formula, symmetry, case, functional, remark, result, measured
SrCdF4, I41/a, -, HSE, -, elastic modulus C44 14.50 GPa, -
HfTeSe2S2, P-1, -, HSE06+D3(BJ), -, ω_max(Γ) of the simulation cell 310.4 1/cm; mixing energy relative to HfTeSe4 and HfTeS4 in the C2/m structure 4.234 meV per atom, -
Mg2AgAlSe4, I-42m, +1.6% biaxial strain in the (001) plane, HISS, -, theoretical energy band gap 3.25 eV, -
Cs2Se, Fm-3m, on the lattice of Cs2S, HSE, -, theoretical minimum direct band gap 3.469 eV, -
ZrNb3C3, R3m, at 3 GPa, HSE03, -, volume 12.7 Å³/atom, -
K2InH5, P4/mmm, -, evGW@r2SCAN, -, theoretical energy band gap 3.97 eV, -
La4GeP, P4/mmm, -, LDA, -, volume 28.6 Å³/atom, -
NaAg3Sr2S4, Cm, -, r²SCAN, -, formation energy from the elements -1.24 eV per atom, -
PtNiCuAl3, P3m1, +2.4% uniaxial strain along [1-100], MACE-MPA-0 (machine-learned potential), -, "strain energy 1.095 meV per atom; σ (uniaxial, tension positive) 1.043 GPa", -
Sr3Sc2O6, I4/mmm, -, PET-MAD-S 1.6+D3(BJ) (machine-learned potential), -, wavenumber of the lowest-lying optical phonon at the Brillouin zone centre (negative if imaginary) 74.95 1/cm, -
ordered Hf0.25Zr0.75Pt2, Immm, -, GGA-PBEsol, -, N(E) within ~0.4 eV of EF 0.659 states/eV per atom, -
AlPSnS, P3m1, -, rVV10, -, compression modulus 34 GPa, -
Hg4Zn3Se2Te5, R3m, -, LDA, doubtful: it includes the strain energy of another functional's geometry, formation energy from the elements -0.24 eV per atom, -
VPd2Pt, P4/mmm, -2.4% biaxial strain in the (100) plane, HISS, "doubtful: the cells may be in different spin or electronic states, so their differences needn't come from the stated change", N(E) within ~0.2 eV of EF 0.378 states/eV per atom; spin polarisation near the Fermi level 4.54 %; maximum atom-resolved spin moment 1.875 μB; strain energy -1.837 meV per atom; ⟨σ∥⟩ (tension positive) -5.641 GPa, -
Sc3GaO, Pm-3m, -, GGA-PBEsol, -, wavenumber of the lowest-lying optical phonon at the Brillouin zone centre (negative if imaginary) 148.5 1/cm; λ 0.310; electron mean free path at room temperature 5.620 nm, -
Nb2Al, P63/mmc, -, r²SCAN, -, lattice constant a 4.671 Å; lattice constant c 5.458 Å; theoretical density 6.852 g/cc; mean nearest-neighbour (NN) spacing 2.708 Å, Nb2Al (P42/mnm): density 6.9 g/cm³